DFT results

formula, space group, functional, result
MgZn2-type ZrRu2, -, r2SCAN meta-GGA, ρ × λ (worst axis) 17.6 ×10⁻¹⁶ Ω m²
La3BiPO, P21/m, r²SCAN+rVV10, ρ × λ (worst axis) 58.9 ×10⁻¹⁶ Ω m²
LiCd3, P63/mmc, r2SCAN meta-GGA, ρ × λ (worst axis) 12.7 ×10⁻¹⁶ Ω m²
YCrOSe2, C2/m, r2SCAN meta-GGA, ρ × λ (worst axis) 793 ×10⁻¹⁶ Ω m²
LaRhS, P-6m2, r2SCAN meta-GGA, ρ × λ (worst axis) 210 ×10⁻¹⁶ Ω m²
Y2ScZn3, P4/mmm, r2SCAN meta-GGA, ρ × λ (worst axis) 16.0 ×10⁻¹⁶ Ω m²
LaMgAuZn2, Imm2, r2SCAN meta-GGA, ρ × λ (worst axis) 18.2 ×10⁻¹⁶ Ω m²
SrCa3Ag4, P4/mmm, r2SCAN meta-GGA, ρ × λ (worst axis) 11.7 ×10⁻¹⁶ Ω m²
CaAg2In5, Immm, r2SCAN meta-GGA, ρ × λ (worst axis) 20.8 ×10⁻¹⁶ Ω m²
PdPt5P, P4/mmm, r2SCAN meta-GGA, ρ × λ (worst axis) 13.1 ×10⁻¹⁶ Ω m²
La3Al4Ge4, C2/m, r2SCAN meta-GGA, ρ × λ (worst axis) 44.6 ×10⁻¹⁶ Ω m²
SrFe3Ge2, P63/mmc, r2SCAN meta-GGA, ρ × λ (worst axis) 78.4 ×10⁻¹⁶ Ω m²
Zr2Ir2Ge, C2/c, r2SCAN meta-GGA, ρ × λ (worst axis) 41.7 ×10⁻¹⁶ Ω m²
LaAuSb2, I4/mmm, r²SCAN+rVV10, ρ × λ (worst axis) 156 ×10⁻¹⁶ Ω m²
CsHg2MnI8, P-1, r²SCAN+U+rVV10, ρ × λ (worst axis) 357 ×10⁻¹⁶ Ω m²; transport spin polarisation 81 %
Y6CuAl5, Cmmm, r2SCAN meta-GGA, ρ × λ (worst axis) 29.4 ×10⁻¹⁶ Ω m²
Y2AgGe2, C2/m, r2SCAN meta-GGA, ρ × λ (worst axis) 38.8 ×10⁻¹⁶ Ω m²; transport spin polarisation 18 %
MgAg6Zn, P4/mmm, r2SCAN meta-GGA, ρ × λ (worst axis) 10.0 ×10⁻¹⁶ Ω m²
ZrVNi, Imma, r2SCAN meta-GGA, ρ × λ (worst axis) 15.4 ×10⁻¹⁶ Ω m²; transport spin polarisation -1 %
Mg2MnRhAs2, Ibam, r2SCAN meta-GGA, ρ × λ (worst axis) 37.9 ×10⁻¹⁶ Ω m²
SrCa11, P6/mmm, r2SCAN meta-GGA, ρ × λ (worst axis) 44.5 ×10⁻¹⁶ Ω m²; transport spin polarisation 21 %
HfSb2, P4/nmm, r2SCAN meta-GGA, ρ × λ (worst axis) 51.5 ×10⁻¹⁶ Ω m²
La3BiO2, I4/mmm, r2SCAN meta-GGA, ρ × λ (worst axis) 34.4 ×10⁻¹⁶ Ω m²
Ta2GaB, P63/mmc, r2SCAN meta-GGA, ρ × λ (worst axis) 23.8 ×10⁻¹⁶ Ω m²